Simulation summary

Crystal	Symmetry	System	Theory	Remark	Result
Pd4Si	P4/nbm, No. 125	-	r2SCAN	-	heat of formation -0.46 eV atom⁻¹
Cu2HPS4	P1, No. 1	-	r2SCAN	-	ΘD (elastic) 372.6 K
ordered CsMg0.5Zn0.5TlF4	Amm2, No. 38	-	HSE06+BSE	-	binding energy of the lowest Q = 0 exciton 1.061 eV; energy of the first bright exciton 4.595 eV; n(589 nm) with excitonic effects 1.802
YCoSi(100)	P4/nmm, No. 129	slab thickness = 9.8 Å	HSE06	-	computed Eg 0.00 eV
CaLaAl2Si2	P-3m1, No. 164	substitutional Hf on the Ca site, site fraction 1/4	LDA+SOC	-	electronic density of states near the Fermi level (within about 0.4 eV) 0.378 states/eV per atom
YSc4AlN6	C2/m	(100) surface, 14.2 Å film	LDA	doubtful: it includes the strain energy of another functional's geometry	surface energy 3.01 J/m^2
VPdS2(11-20)	P-6m2, No. 187	slab thickness = 6.1 Å	PET-OMAD-S (machine-learned potential)	-	surface energy 1.25 J/m^2
LiRuPb2O6	P21/c, No. 14	-	PBEsol	-	electronic density of states near the Fermi level (within about 0.4 eV) 0.370 states/eV per atom; electron spin polarization in an energy window around EF 9.36 %; largest atomic spin magnetic moment 0.602 μ_B
V7Mo2	C2/m	-	PBEsol	-	lowest Γ-point phonon frequency excluding acoustic modes (imaginary reported as negative) 83.23 cm-1
Nb6Mn3O11	P-3m1, No. 164	neutral Ar interstitial, 40-atom host supercell	r2SCAN	not the ground state	total spin moment per cell 30 μ_B; largest atomic spin magnetic moment 4.427 μ_B
NaBaNb2O6	Cmmm, No. 65	neutral O self-interstitial, pure-element reservoirs, 30-atom supercell	MACE-MPA-0 (machine-learned potential)	-	formation enthalpy -1.58 eV
Au3Cu2In(010)	Cmmm, No. 65	slab thickness = 12.9 Å	r2SCAN	-	surface energy 0.82 J/m^2
MgCd2ZnTe4	Pm	Ag substituting for Zn, 1 in 4	vdW-DF3-opt2	-	substitution energy E_sub 1.26 eV
SrOsO3(001)	C2/m, No. 12	slab thickness = 4.1 Å	PBEsol	-	ionisation energy 4.07 eV
BaZn2Al4Ga	Immm	-	HSE06	-	computed Eg 0.00 eV
Mo2S3Se	Pmc21	sheet, 3 layers	HSE06+D3	-	mean distance to the closest neighbouring atom 2.400 angstrom; vertical height h between the lowest and highest atoms 15.99 angstrom; mean spacing of neighbouring layers 6.367 angstrom